In-Ga-Zn oxide (amorphous, 1:2:1 metal atomic ratio), O atom (of a hydroxyl; neighbours Zn at 1.99 Å (which has 4 O), Zn at 2.02 Å (4 O), Zn at 2.14 Å (4 O); H at 0.966 Å; 0.97 Å from the defect) at interstitial H (charge -1; as a hydroxyl; nearest metals Zn at 2.5 Å, Zn at 2.5 Å, Zn at 2.5 Å, Ga at 3.2 Å and Ga at 3.2 Å)
functional: HSE06 on r2SCAN geometries
remark: such values missed their lab check; a learned potential made the glass; metals trap two of the electrons, and in HSE06 such forms are almost never as stable as charge +1; includes a lasting rearrangement of the glass
C_Q(¹⁷O): -6.46 MHz
η (EFG): 0.22

In-Ga-Zn oxide (amorphous, 3:1:2 metal atomic ratio), Ga atom (with a share of the trapped electrons; neighbours O at 1.88, 1.88 and 1.94 Å; nearest metal In at 2.84 Å; 1.5 Å from the defect) at an O vacancy (charge 0; the missing O was bonded to 2 In and 1 Ga; nearest metals Ga at 1.5 Å, In at 1.8 Å, In at 2.5 Å, Ga at 3.4 Å and Zn at 3.5 Å)
functional: r²SCAN
remark: not checked against measurements; a learned potential made the glass; with the core hole its sign may differ
initial-state Ga 1s core-level shift (CLS) from the mean Ga binding energy in the defect-free film: 0.44 eV
defect-induced initial-state shift in the Ga 1s binding energy of the same atom: 0.36 eV

gas-phase reaction GeCl3(OtBu) → GeCl2(OtBu) + Cl
functional: ωB97M-V//PBE0-D3(BJ)
bond dissociation enthalpy at 298 K: 376.4 kJ mol⁻¹
Gibbs free energy change of the reaction at 298 K and 1 bar: 333 kJ mol⁻¹
Gibbs free energy change of the reaction at 500 K and 1 bar: 304 kJ mol⁻¹
Gibbs free energy change of the reaction at 700 K and 1 bar: 275 kJ mol⁻¹

OsO2⁻ + F dissociation channel of electron attachment to an isolated OsO2F molecule
functional: PBE0-D3(BJ)//ωB97X-D3(BJ)
remark: not checked against measurements
thermodynamic threshold energy at 0 K: 2.15 eV

H at an interstitial site in amorphous In-Ga-Zn oxide (In:Ga:Zn = 1:1:2 at. ratio), site-averaged (7 sites), 2 Zn around each site
functional: HSE
remark: a learned potential made the glass; not checked against measurements; in r2SCAN it would probably ionise first at some sites
ΔE‡ of the lowest-barrier H hop among metals, defect charge -1: 0.85 eV

anatase-phase TiO2 in which 2 In and 2 Sb replace Ti atoms in a cell of 8 formula units, stress-free P2221 structure, lowest-energy arrangement identified, parent anatase axes, a ≤ b
functional: r2SCAN+rVV10
remark: this method missed its lab check
soft phonon frequency for polarization along a: 234 cm⁻¹
soft-mode frequency along the b axis: 234 cm⁻¹
soft-mode frequency ωs in the c direction: 334 cm⁻¹
Δε_soft/ε_ion along a: 0.12
fractional soft-mode contribution to ε_ion along b: 0.12
proportion of the ionic dielectric response along c arising from the soft phonon: 0.20

elementary step CH2C(C)CH2* + * → CH2C(C)CH* + H* on Ru(10-15)
functional: harmonic transition-state theory on RPBE//rev-vdW-DF2
log10 of the forward rate constant in s⁻¹ at 200 °C: 1.2
log10 of the forward rate constant in s⁻¹ at 300 °C: 3.3
log10 of the forward rate constant in s⁻¹ at 400 °C: 4.8
log10 kb (s⁻¹ per site, unit coverages) at 300 °C: 7.4

SiH3SiH adsorbed on Si-terminated TaSi2(10-12)
functional: rev-vdW-DF2
shortest bond from adsorbate Si to surface Si: 2.29 Å
shortest Si–Ta bond length between adsorbate and surface: 2.63 Å
shortest H–Ta bond length between adsorbate and surface: 1.87 Å
largest Si-H bond length inside the adsorbate: 1.78 Å
d_Si–Si of the adsorbed species: 2.51 Å

Mo-on-Mo(110) thermal ALD (MoH(C5H5)(CO)3 → O2 → CH3OH), doses: 10 Pa for 2 s then 100 Pa for 10 s then 100 Pa for 10 s, with 5 s purges
functional: a mean-field microkinetic model on RPBE//rev-vdW-DF2 (worse than guessing on published processes)
remark: this model missed its lab check; the model has no sink for the precursor's carbon, so any that stays limits growth; saturation is unsure, as dense layers rebuild the surface; no growth of Mo, with solid Mo4O11 favoured; that may be false, as this functional puts deposition too far uphill
net Mo GPC at 100 °C: 0.00 atoms/nm²

PtAl (P2_13, no. 198), free-standing wire, 0.55 nm across and running along [100],, 8 atoms/cell, cell formula Al4Pt4, 300 K, I ∥ wire axis
functional: RPBE on rescaled r2SCAN geometries
remark: not checked against measurements; partly reconstructed from the ideal cut
ballistic quantum conductance at ΔEF = -0.2 eV: 4.54 G₀
ballistic quantum conductance at ΔEF = -0.1 eV: 4.92 G₀
ballistic quantum conductance at ΔEF = +0.1 eV: 4.56 G₀
ballistic quantum conductance at ΔEF = +0.2 eV: 4.29 G₀

aqueous-phase ligand substitution [Sr(H2O)9]²⁺ + Cl⁻ → [SrCl(H2O)7]⁺ + 2 H2O
functional: ωB97M-V/C-PCM//B3LYP-D4 with no outer waters
remark: the same calculation in ωB97M-V/SMD missed its lab check
log10 K_assoc at T = 25 °C: 1.1

Hf0.25Zr0.75O2 with the monoclinic P21/c structure, Y acceptors on 12.5% of the cation sublattice, O-site vacancies (3.12%) providing charge compensation, 0 GPa, Zr21Hf7Y4O62 quasirandom supercell, single configuration
functional: HSE
remark: not checked against measurements
pseudocubic lattice parameter, shortest axis: 5.187 Å
intermediate pseudo-cubic cell parameter: 5.214 Å
max(apc, bpc, cpc): 5.338 Å

GeH4 on the TiN(111) surface with a full monolayer of O substituting for the next N layer, adsorbed without dissociation, 1.08/nm²
functional: vdW-DF2
remark: not checked against measurements; an idealized termination
binding energy to the surface (negative if bound): -0.21 eV

CrB-type YSi, r2SCAN-relaxed structure, c < a < b
functional: HSE
G/A (ballistic) across (001): 0.695 ×10¹⁵ S/m²
G/A (ballistic) across (100): 0.194 ×10¹⁵ S/m²
G/A (ballistic) across (010): 0.280 ×10¹⁵ S/m²
G/A (ballistic) across (110): 0.212 ×10¹⁵ S/m²
G/A (ballistic) across (101): 0.536 ×10¹⁵ S/m²
G/A (ballistic) across (011): 0.658 ×10¹⁵ S/m²

low-density amorphous structure of InGaZnO4 at 5.24 grams per cubic centimetre, Ga atom (bonded to 4 O at 1.79 to 1.86 Å), melt-quench model no. 5, without defects
functional: LAK on r2SCAN geometries
remark: such values missed their lab check; a learned potential made the glass
⁷¹Ga quadrupole coupling constant (C_Q): 14.7 MHz

gas-phase reaction Cu(dmae) → Cu + dmae, dmae: 2-dimethylaminoethoxo
functional: a collision-limit estimate on PBE0-D3(BJ)
remark: not checked against measurements
log10(k∞,max/s⁻¹) at 200 °C: -12.1
log10(k∞,max/s⁻¹) at 300 °C: -7.0
log10(k∞,max/s⁻¹) at 400 °C: -3.5

loss of one H atom from adsorbed CH3NCH2 to the Si/Ti-terminated Ti5Si3(0001) surface, leaving CH3NCH* and H*
functional: rev-vdW-DF2
remark: this method missed its lab check; the program warned about an electronic state
forward activation barrier from the adsorbed reactant: 0.39 eV
transition-state energy relative to the gas-phase reactant: -2.48 eV

ZrO2 with the monoclinic P21/c structure and 6.25% cationic substitution by Ti, 0 GPa, Zr30Ti2O64 quasirandom supercell, single configuration
functional: DFT-LDA
remark: not checked against measurements
ΔE vs. Pca2_1: -43.2 meV per formula unit

HfO2/SiO2 on Si(001) (model 2), mean line of the regular Si atoms inside the amorphous SiO2 on the channel's upper face in a stack
functional: PBEsol ΔSCF on HSE06 geometries
remark: one small model of the interface; includes this model's interface dipole
EB(Si 2p) relative to E_VBM(Si), calibrated to one measured peak: 103.33 eV

reaction O2* → 2 O* on Ir(111) precovered with 1.2 (MeCp) per nm², cell cross-section 1.61 nm^2
functional: harmonic transition-state theory on RPBE//rev-vdW-DF2
remark: any barrier to entering the layer is left out
log10 of the reactive sticking coefficient at 300 °C, neglecting site blocking by the layer: 0.0

amorphous SiO2 surface carrying 4.1 × 10¹⁴ OH/cm², band of the O-H stretch of hydrogen-bonded OH bonded to Si (one mode per cell) at the reacting site after the step O-H* + O-HfCl3* → (O)2HfCl2* + HCl (earlier: HfCl4 binds at O-H and loses Cl as HCl), supercell cross-section 1.5 nm²
functional: GGA-PBEsol
remark: one small patch, and a learned potential made the glass; the product may have lower forms
mean length of the bonds involved in the stretch: 0.989 Å

gas-phase formation of CrH(O)2Cl and SiH3SiH2Cl from CrO2Cl2 and Si2H6 via ligand exchange
functional: ωB97X-D3(BJ)
Δ‡S at 298 K and 1 bar (singlet PES, referenced to separated reactants): -151.9 J/(mol K)
zero-point energy correction to the activation enthalpy from separated reactants (singlet pathway): 3.4 kJ mol⁻¹

gaseous SeBr3⁺, singlet, cation of: selenium tribromide
functional: ωB97X-D3(BJ)
charge on the Se atom from Hirshfeld population analysis (HPA): 0.49 e
Hirshfeld charge on each Br atom: 0.17 e

hydroxylated (0001) surface of α-Al2O3 with a bridging OH density of 15.3 nm⁻², intact adsorbed HfCl4, areal coverage of 0.73 per square nanometer
functional: r2SCAN on r2SCAN+rVV10 geometries
ΔE_vac relative to the adsorbate-free surface: 2.01 eV

BCl3 adsorbed on bare W(110), coverage 0.88 per nm², intact
functional: r2SCAN+rVV10
remark: at best metastable, as a reacted form is lower in r2SCAN+rVV10
shortest bond from adsorbate Cl to surface W: 2.54 Å
shortest bond from adsorbate B to surface W: 2.38 Å
largest B-Cl bond length change upon adsorption: 0.147 Å

gas-phase reaction AlMe2I → AlMe2 + I
functional: r2SCAN-D4//PBE0-D3(BJ)
remark: not checked against measurements
bond dissociation enthalpy at 298 K: 352.8 kJ mol⁻¹

the gas-phase dissociative ionization e⁻ + SiH2(NHMe2) → SiH(NHMe2)⁺ + H + 2 e⁻
functional: PBE0-D3(BJ)//ωB97X-D3(BJ)
remark: not checked against measurements
thermodynamic threshold energy at 0 K: 9.35 eV

gaseous Ta(NEt2)2⁻, triplet, anion of: bis(diethylamido)tantalum
functional: ωB97X-D3(BJ)
remark: a ground state's spin is unsure
distance between the central Ta atom and a coordinating N atom: 2.018 Å
N–Ta–N angle: 143 degrees

W(C6H6)2 adsorbed on Si-terminated tetragonal WSi2(112)
functional: detailed balance with unit sticking on r2SCAN+rVV10//rev-vdW-DF2
remark: the same calculation in rev-vdW-DF2 missed its lab check on binding energies
log10(k_des/s⁻¹) at 200 °C: 3.4
log10(k_des/s⁻¹) at 300 °C: 5.8
log10(k_des/s⁻¹) at 400 °C: 7.4

the reaction Ti(C6H6)2* → Ti(C6H6)* + C6H6* on Al-terminated Al3Ti(110)
functional: harmonic transition-state theory on optB88-vdW//rev-vdW-DF2
remark: the same calculation in rev-vdW-DF2 missed its lab check on barriers; DFT didn't follow the whole path
log10 of the forward rate constant in s⁻¹ at 200 °C: 4.2
log10 of the forward rate constant in s⁻¹ at 300 °C: 5.8
log10 of the forward rate constant in s⁻¹ at 400 °C: 6.9
log10 kb (s⁻¹ per site, unit coverages) at 300 °C: -5.4
base-10 logarithm of the reactive sticking coefficient at 300 °C: -3.9

HfCp(NMe2)3 adsorbed on Si(111), with one H on each top Si atom, adsorbed without dissociation, 0.87/nm²
functional: HSE06-D3//r2SCAN+rVV10
remark: not checked against measurements
binding energy to the surface (negative if bound): -0.73 eV

amorphous Al2O3 on amorphous In3GaZn2O8, O atom (bonded to 2 Al at 1.75 to 1.77 Å and 1 Ga at 2.17 Å; 4.9 Å from the defect's centre; 1.8 Å into the amorphous Al2O3 from the interface) at an O vacancy (charge 0; 2.8 Å into the amorphous In3GaZn2O8 from the interface) in a stack
functional: HSE06 ΔSCF
remark: atoms' shifts narrowly missed their lab check; one small model of the interface; includes a wider rearrangement of the stack; includes this model's interface dipole
O 1s binding energy shift relative to the average inside the defect-free amorphous In3GaZn2O8: 0.81 eV